DFT results

self-trapped holes (a peroxide at charge +2) in amorphous In-Ga oxide (In:Ga = 1:5), on atoms within a few Å of an O site at the top of the valence band, originally bonded to Ga at 1.77 Å, Ga at 1.78 Å, Fermi level at the conduction band minimum, against the perfect film
functional: r²SCAN
remark: a learned potential made the glass; not checked against measurements, and a related check on crystals missed; one site in one model
energy required to form the defect in charge state +2: 3.61 eV

chemisorbed C atom on acac-modified Mo(110) (ligand density 2.3 nm⁻²), 1.75 nm² cell, acac: acetylacetonate
functional: optB88-vdW//rev-vdW-DF2
remark: the same calculation in rev-vdW-DF2 missed its lab check on clean surfaces; the layer has a lower arrangement that the search missed
E_form using CH4 gas and H2 gas as references: 0.79 eV

CH2 adsorbed on Ru(0001) precovered with 3.1 Me-amd per nm², 1.59 nm² cell, Me-amd: N,N'-dimethylacetamidinate
functional: RPBE//rev-vdW-DF2
remark: the same calculation in rev-vdW-DF2 missed its lab check on clean surfaces
E_form using CH4 gas and H2 gas as references: 1.26 eV

interstitial H near the interface of Hf0.5Zr0.5O2/SiO2 on Si(001), 0.7 Å into the amorphous SiO2 from interface 2, the first interface of SiO2 with Hf0.5Zr0.5O2, bonded to 1 O at charge +1, bonded to 1 Hf at charge -1, Fermi level at the VBM of Si, against H2 molecules
functional: r²SCAN
remark: one site in one model; not checked against measurements
formation energy of the +1 charge state: -0.12 eV

HfCpCl2 adsorbed on Si-terminated HfSi(210) (axes b < c < a)
functional: r2SCAN+rVV10//rev-vdW-DF2
remark: the same calculation in rev-vdW-DF2 missed its lab check
formation energy relative to Hf(s), CH4(g), HCl(g) and H2(g): -0.21 eV

TaCp adsorbed on Si-terminated TaSi2(10-12) precovered with 15.7 Si per nm², 1.53 nm² cell
functional: r2SCAN+rVV10//rev-vdW-DF2
remark: the same calculation in rev-vdW-DF2 missed its lab check on clean surfaces; the layer has a lower arrangement that the search missed; the layer is metastable
E_form (ref. Ta(s), CH4(g), H2(g)): 3.92 eV
change in adsorbate binding energy from the clean surface (positive = weakened, negative = strengthened): -0.12 eV

PH2/Ni2Al3(10-11) (Al-terminated)
functional: rev-vdW-DF2
remark: this method missed its lab check
E_form using PH3 gas and H2 gas as references: -1.44 eV

interstitial H near the interface of SiO2 on 4H-SiC(11-20), 1.5 Å into the 4H-SiC from interface 1, bonded to 1 C + 1 Si at charge +1, bonded to 2 Si at charge -1, Fermi level at the VBM of 4H-SiC, against H2 molecules
functional: r²SCAN
remark: one site in one model; not checked against measurements
formation energy of the +1 charge state: 0.48 eV
formation energy of the 0 charge state: 2.15 eV
formation energy of the -1 charge state: 3.65 eV

interstitial carbon near the interface between amorphous Al2O3 and the underlying amorphous InGaZn4O7, 5.7 Å into the amorphous InGaZn4O7 from interface 2, bonded to 3 O at charge +4, bonded to 1 In + 2 O at charge +2, Fermi level at the VBM of amorphous InGaZn4O7, against graphite
functional: r²SCAN
remark: one site in one model; includes a wider rearrangement of the stack; not converged with the cell's size; an unsure charge correction; its depth differs with its charge; not checked against measurements
formation energy of the +4 charge state: -3.76 eV

SiH3 adsorbed on Ni-terminated δ-Ni2Si(100) (axes b < a < c) precovered with 22.9 Ni per nm², 1.05 nm² cell
functional: rev-vdW-DF2
remark: this method missed its lab check on clean surfaces
E_form using SiH4 gas and H2 gas as references: -2.28 eV
change in adsorbate binding energy from the clean surface (positive = weakened, negative = strengthened): -0.40 eV

H interstitial near the interface between HfO2/SiO2 and Si0.75Ge0.25(001) strained to Si, 3.7 Å into the Si0.75Ge0.25 from interface 1, the upper (001) face of Si0.75Ge0.25 against SiO2, bonded to 2 Si at charge +1, bonded to 1 Si at charge -1, Fermi level at the VBM of Si0.75Ge0.25, against H2 molecules
functional: HSE
remark: one site in one model; not checked against measurements
formation energy of the +1 charge state: 1.02 eV
formation energy of the 0 charge state: 1.56 eV
formation energy of the -1 charge state: 2.11 eV

near-interface In_Hf in an a-HfO2/a-InGaZnO4 stack, site 1.5 Å deep on the a-HfO2 side of interface 1, coordinated by 6 O, EF = E_VBM(a-InGaZnO4), μ_In from tetragonal In and μ_Hf from hcp Hf
functional: HISS
remark: one site in one model; includes a wider rearrangement of the stack; not converged with the cell's size; a hybrid's energy for a metal is a doubtful reference; not checked against measurements
formation energy of the +1 charge state: 5.30 eV

interstitial H near the interface of HfSiO4 on Si(001), 0.6 Å into the Si from interface 1, the upper (001) face of Si against HfSiO4, bonded to 1 O at charge +1, bonded to 2 Hf at charge -1, Fermi level at the VBM of Si, against H2 molecules
functional: HISS
remark: one site in one model; not checked against measurements
formation energy of the 0 charge state: 1.65 eV

COOH adsorbed on Rh(100)
functional: optB88-vdW//rev-vdW-DF2
remark: the same calculation in rev-vdW-DF2 missed its lab check
ΔEf (vs. H2O(g), CH4(g), H2(g)): 0.89 eV

interstitially incorporated H close to where an amorphous HfO2 film meets a single layer of WS2, 6.0 Å into the amorphous HfO2 from interface 1, bonded to 1 O at charge +1, bonded to 2 Hf at charge -1, Fermi level at the VBM of monolayer WS2, against H2 molecules
functional: r2SCAN+rVV10
remark: one site in one model; not converged with the cell's size; its depth differs with its charge; not checked against measurements
formation energy of the +1 charge state: -1.87 eV

CH2CCHCC/NiAl(100) (Al-terminated)
functional: RPBE//rev-vdW-DF2
remark: the same calculation in rev-vdW-DF2 missed its lab check
E_form using CH4 gas and H2 gas as references: 7.27 eV

Co/Si-terminated CoSi(100) precovered with 1.9 (EtCp) per nm², with SiH3SiHSiH3 adsorbed, 1.56 nm² surface supercell
functional: optB88-vdW//rev-vdW-DF2
remark: the same calculation in rev-vdW-DF2 missed its lab check on clean surfaces
E_form using SiH4 gas and H2 gas as references: -2.55 eV

Ga vacancy near the interface of SiO2 on the polar faces of GaN, 5.9 Å into GaN from interface 1, Ga-face (0001) GaN against SiO2, site bonded to 4 N, EF at the GaN VBM, μ_Ga from α-Ga
functional: HISS
remark: one site in one model; a broken-symmetry spin state; a hybrid's energy for a metal is a doubtful reference; not checked against measurements
formation energy of the +1 charge state: 6.74 eV

O_i defect in amorphous In-Ga-Zn oxide, cation ratio In:Ga:Zn = 5:1:6, at a site where it rests at charge 0 as a peroxide ion, with O bonded to Ga at 1.88 Å, In at 2.37 Å, and O bonded to Zn at 2.01 Å, Zn at 2.12 Å, In at 2.36 Å, Fermi level at the conduction band minimum, against ½O2
functional: HISS
remark: a learned potential made the glass; not checked against measurements, and a related check on crystals missed; a single hole may be bound too weakly; one site in one model; includes a lasting rearrangement of the glass
energy required to form the defect in charge state -1: 0.07 eV

RuSi (Pm-3m), neutral Si vacancy
functional: PBEsol on r2SCAN geometries
remark: not checked against measurements
defect formation energy with the Si chemical potential set to bulk Si: 0.92 eV

cyclo[C(CH)CCHCHCH] adsorbed on Si-terminated ZrSi2(021) (axes c < a < b)
functional: rev-vdW-DF2
remark: this method missed its lab check
E_form using CH4 gas and H2 gas as references: 5.87 eV

H_i defect in amorphous Al-Sn-Zn oxide, cation ratio Al:Sn:Zn = 1:2:4, mean over 4 sites with 1 Sn + 1 Zn around the site, Fermi level at the conduction band minimum, against ½H2
functional: HSE
remark: a learned potential made the glass; not checked against measurements
energy of formation at charge -1, taking only the hydride form for charge -1: 0.88 eV

SiH3SiHSiH3 adsorbed on Si-terminated NbSi2(10-12) precovered with 7.8 CH3O per nm², 1.53 nm² cell
functional: rev-vdW-DF2
remark: this method missed its lab check on clean surfaces; the surface itself rearranges; the layer rearranges into a higher form than its reference, and a lower one may exist
E_form using SiH4 gas and H2 gas as references: 0.65 eV

CH2 adsorbed on Al/Rh-terminated RhAl(110) precovered with 7.9 CH3 per nm², 1.01 nm² cell
functional: r2SCAN+rVV10//rev-vdW-DF2
remark: the same calculation in rev-vdW-DF2 missed its lab check on clean surfaces
E_form using CH4 gas and H2 gas as references: 1.72 eV
change in adsorbate binding energy from the clean surface (positive = weakened, negative = strengthened): 0.38 eV

O vacancy close to the Ge(001)/HfO2 interface, 0.4 Å into the amorphous HfO2 from interface 1, the upper (001) face of Ge against HfO2, at a site bonded to 2 Ge + 1 Hf, Fermi level at the VBM of Ge, against O2 molecules
functional: HISS
remark: one site in one model; a nearby site is lower; a lower state of another sort isn't counted; includes a wider rearrangement of the stack; a lower structure may be missing; a broken-symmetry spin state; not checked against measurements
formation energy of the +2 charge state: 3.33 eV

CHCHCCH adsorbed on Ir(100)
functional: optB88-vdW//rev-vdW-DF2
remark: the same calculation in rev-vdW-DF2 missed its lab check
E_form using CH4 gas and H2 gas as references: 2.87 eV

oxygen vacancy near the a-Al2O3/β-Ga2O3(-201) interface, 3.1 Å into the amorphous Al2O3 from interface 1, at a site bonded to 3 Al, Fermi level at the VBM of β-Ga2O3, against O2 molecules
functional: r²SCAN
remark: one site in one model; a lower structure may be missing; not checked against measurements
formation energy of the +2 charge state: -0.69 eV

O at an interstitial site in amorphous Ga-Zn oxide (Ga:Zn = 1:2 at. ratio), site adopting a peroxide structure at charge 0, where one O sits 1.94 and 1.94 Å from two Ga and the other 2.05 and 2.06 Å from two Zn, electron chemical potential at the CBM, energies relative to ½O2
functional: HISS
remark: a learned potential made the glass; not checked against measurements, and a related check on crystals missed; one site in one model
energy required to form the defect in charge state 0: 1.00 eV

Pt(111) surface with adsorbed Pt(cyclo[CH2CH2CHCHCH2CHCHCH])(CH3)2
functional: r2SCAN+rVV10//rev-vdW-DF2
remark: the same calculation in rev-vdW-DF2 missed its lab check; an adsorbate's ring lies on the surface, and has nearly left its metal
E_form (ref. Pt(s), CH4(g), H2(g)): 8.31 eV

oxygen interstitial in a-InGaZnO4, at a site where it rests at charge 0 as a peroxide ion, with O bonded to Ga at 2.00 Å, Zn at 2.28 Å, and O bonded to Ga at 1.93 Å, Zn at 2.14 Å, In at 2.43 Å, Fermi level at the conduction band minimum, against ½O2
functional: HSE
remark: a learned potential made the glass; not checked against measurements, and a related check on crystals missed; a single hole may be bound too weakly; one site in one model
energy required to form the defect in charge state -1: 0.00 eV

Al(CH3) adsorbed on Al/Cu-terminated θ-CuAl2(101)
functional: r2SCAN+rVV10//rev-vdW-DF2
remark: the same calculation in rev-vdW-DF2 missed its lab check
E_form (ref. Al(s), CH4(g), H2(g)): 0.13 eV

SiH3SiH2SiH2 on Si-terminated NiSi2(111) with 1.7 preadsorbed PF3 per nm², 1.15 nm² surface supercell
functional: rev-vdW-DF2
remark: this method missed its lab check on clean surfaces; an adsorbed state may be short-lived
E_form using SiH4 gas and H2 gas as references: -0.86 eV